DFT results

A two-dimensional structure of niobium disulfide (NbS2) (uniaxial strain εyy = +2%, y in-plane and ⊥ shortest lattice vector) was studied in rVV10, where its mean density of states in a window of roughly ±0.2 eV centred on EF equals 0.680 states/eV per atom, its total energy per atom referenced to zero strain equals 2.978 meV atom⁻¹ and its uniaxial stress (tension positive) equals 1.485 N/m. Within DFT-PBEsol, Y4Sc3 (I4/mmm) is found to have a mean density of states in a window of roughly ±0.2 eV centred on EF of 1.672 states/eV per atom, a Hill shear modulus of 23.45 GPa, an isotropic Young's modulus in the Voigt–Reuss–Hill (VRH) scheme of 60.12 GPa, a C11 of 83.36 GPa, a C12 of 14.78 GPa and a C13 of 39.05 GPa. Within DFT-HSE06, AsLu2Te (P6_3/mmc) (at the lattice parameters of Sc2AsTe) is found to have a mean density of states in a window of roughly ±0.2 eV centred on EF of 0.330 states/eV per atom. the Y-Ir compound Y3Ir (Cmcm) (under an applied pressure of 6 GPa) was studied in DFT-r2SCAN, where its mean density of states in a window of roughly ±0.2 eV centred on EF equals 0.907 states/eV per atom. Au7Ag2 (P-31m) was studied in DFT-r2SCAN, where its mean density of states in a window of roughly ±0.2 eV centred on EF equals 0.241 states/eV per atom. Within AM05, the Ta-Ti-Co-Cu compound TaTiCo3Cu (R3m) is found to have a mean density of states in a window of roughly ±0.2 eV centred on EF of 1.264 states/eV per atom. Within DFT-r2SCAN, the Co-Au-Sn compound CoAuSn6 (R-3) is found to have a mean density of states in a window of roughly ±0.2 eV centred on EF of 0.504 states/eV per atom. SSe3TaV (P3m1) (at the lattice parameters of TaSnSSe3) was studied in BEEF-vdW, where its mean density of states in a window of roughly ±0.2 eV centred on EF equals 0.710 states/eV per atom, its spin polarisation of the electronic states near the Fermi level equals 42.83 % and its largest local magnetic moment (spin contribution) equals 1.350 Bohr magnetons. Within DFT-PBEsol, Rh4AuCd3 (P4/mmm) is found to have a mean density of states in a window of roughly ±0.2 eV centred on EF of 1.284 states/eV per atom. Within MVS, C40 VSi2 (P6222) (+2% uniaxial strain along [0001], other dimensions held) is found to have a mean density of states in a window of roughly ±0.2 eV centred on EF of 0.531 states/eV per atom. hafnium aluminum nitride (Hf5Al2N3) (R-3m) was studied in DFT-PBEsol, where its mean density of states in a window of roughly ±0.2 eV centred on EF equals 0.341 states/eV per atom. the Eu-Pt-Al compound EuPtAl2 (R-3m) was studied in HSE12s, where its mean density of states in a window of roughly ±0.2 eV centred on EF equals 0.406 states/eV per atom, its spin polarisation of the electronic states near the Fermi level equals 45.61 %, its largest local magnetic moment (spin contribution) equals 7.165 Bohr magnetons and its ΔE relative to Cmcm equals 64.16 meV atom⁻¹. chromium carbide (CrC2) (P6/mmm) was studied in LDA (VWN) (remark: not the ground state), where its mean density of states in a window of roughly ±0.2 eV centred on EF equals 0.735 states/eV per atom, its average Fermi velocity equals 3.462 10⁵ m/s and its largest local magnetic moment (spin contribution) equals 0.000 Bohr magnetons. scandium hafnium arsenide (ScHfAs) (P4/nmm) was studied in DFT-HSE06, where its mean density of states in a window of roughly ±0.2 eV centred on EF equals 0.556 states/eV per atom. the Zn-Y-Pd compound ZnY2Pd3 (P4/mmm) was studied in WC (remark: doubtful: the k-mesh, or the interpolation on it, may be too coarse), where its mean density of states in a window of roughly ±0.2 eV centred on EF equals 0.498 states/eV per atom. Within DFT-PBEsol, the Ba-Sr-Zn compound Ba2Sr2Zn (I4/mmm) ([100] axis strained uniaxially by +0.75%) is found to have a mean density of states in a window of roughly ±0.2 eV centred on EF of 1.158 states/eV per atom, a total energy per atom referenced to zero strain of 0.118 meV atom⁻¹ and a uniaxial stress (+ tensile, − compressive) of 0.196 GPa. the Cu-In-Sn compound CuInSn (F-43m) ([100] axis strained uniaxially by -1%) was studied in DFT-r2SCAN, where its mean density of states in a window of roughly ±0.2 eV centred on EF equals 0.339 states/eV per atom and its average Fermi velocity equals 11.84 10⁵ m/s. Within DFT (LDA), the Ru-Co-Al compound RuCo4Al5 (Cmmm) ((001) plane strained biaxially by -1.6%) is found to have a mean density of states in a window of roughly ±0.2 eV centred on EF of 0.336 states/eV per atom. Within DFT-PBEsol, Ag2PSbSr2 (P-6m2) (under an applied pressure of 2 GPa) is found to have a mean density of states in a window of roughly ±0.2 eV centred on EF of 0.061 states/eV per atom. Within MS0, titanium niobium carbide (Ti3Nb2C4) (C2/m) is found to have a mean density of states in a window of roughly ±0.2 eV centred on EF of 0.332 states/eV per atom. the Pt-Ni compound PtNi8 (I4/mmm) was studied in DFT-HSE06, where its mean density of states in a window of roughly ±0.2 eV centred on EF equals 0.323 states/eV per atom, its spin polarisation of the electronic states near the Fermi level equals -33.92 % and its largest local magnetic moment (spin contribution) equals 1.092 Bohr magnetons. Within r2SCAN+SOC, Ti3Mo5 (P4/mmm) (-1.2% biaxial strain in the (110) plane) is found to have a mean density of states in a window of roughly ±0.2 eV centred on EF of 1.037 states/eV per atom, a total energy per atom referenced to zero strain of 3.279 meV atom⁻¹ and an avg. in-plane stress (+ = tension) of -2.840 GPa. RuNiCo4 (C2/m) was studied in DFT-PBEsol, where its mean density of states in a window of roughly ±0.2 eV centred on EF equals 1.569 states/eV per atom, its spin polarisation of the electronic states near the Fermi level equals -47.24 % and its largest local magnetic moment (spin contribution) equals 1.826 Bohr magnetons. Within rMS-RPBEl, zirconium niobium nitride (Zr4NbN5) (R-3m) is found to have a mean density of states in a window of roughly ±0.2 eV centred on EF of 0.324 states/eV per atom. AlBGa3Sb5 (R3m) was studied in DFT-PBEsol, where its mean density of states in a window of roughly ±0.2 eV centred on EF equals 0.039 states/eV per atom. the Pt-Li compound PtLi (Pmmn) was studied in DFT (LDA), where its mean density of states in a window of roughly ±0.2 eV centred on EF equals 0.552 states/eV per atom and its average Fermi velocity equals 4.497 10⁵ m/s. Within TM, copper tin telluride (Cu2SnTe3) (Imm2) is found to have a mean density of states in a window of roughly ±0.2 eV centred on EF of 0.110 states/eV per atom. Within AM05, uranium nickel antimonide (UNiSb2) (P4/nmm) (remark: not the ground state) is found to have a mean density of states in a window of roughly ±0.2 eV centred on EF of 2.066 states/eV per atom, a spin polarisation of the electronic states near the Fermi level of 76.38 % and a largest local magnetic moment (spin contribution) of 1.654 Bohr magnetons. Within HISS, calcium zinc oxide (Ca3ZnO) (Pm-3m) ((110) plane strained biaxially by -1%) is found to have a mean density of states in a window of roughly ±0.2 eV centred on EF of 0.409 states/eV per atom, a total energy per atom referenced to zero strain of 1.281 meV atom⁻¹ and an avg. in-plane stress (+ = tension) of -1.000 GPa. the Ta-Ni compound TaNi3 (Pmmn) ((001) plane strained biaxially by -1.5%) was studied in DFT-r2SCAN, where its mean density of states in a window of roughly ±0.2 eV centred on EF equals 0.571 states/eV per atom, its total energy per atom referenced to zero strain equals 7.010 meV atom⁻¹ and its avg. in-plane stress (+ = tension) equals -6.183 GPa. Within DFT-r2SCAN, CHfNV (R3m) ([1-100] axis strained uniaxially by -1.5%) is found to have a mean density of states in a window of roughly ±0.2 eV centred on EF of 0.430 states/eV per atom, an average Fermi velocity of 4.128 10⁵ m/s, a total energy per atom referenced to zero strain of 3.470 meV atom⁻¹ and a uniaxial stress (+ tensile, − compressive) of -7.095 GPa. FeRuPt4Ni4 (P4mm) was studied in HSEsol, where its mean density of states in a window of roughly ±0.2 eV centred on EF equals 0.419 states/eV per atom, its spin polarisation of the electronic states near the Fermi level equals -20.69 % and its largest local magnetic moment (spin contribution) equals 3.401 Bohr magnetons.